| Formula | Theory | Shortest bond from adsorbate Ir to surface Si [Å] | Shortest bond from adsorbate Ir to surface Ir [Å] | Shortest bond from adsorbate C to surface Si [Å] | Shortest bond from adsorbate N to surface Si [Å] | C-C bond length within the adsorbate [Å] | Longest C-N bond length within the adsorbate [Å] |
|---|---|---|---|---|---|---|---|
| Ir(CH3NC(CH2)NCH3) adsorbed on Si-terminated IrSi(011) (axes b < a < c) | rev-vdW-DF2 | 2.26 | 2.64 | 1.98 | 1.81 | 1.48 | 1.48 |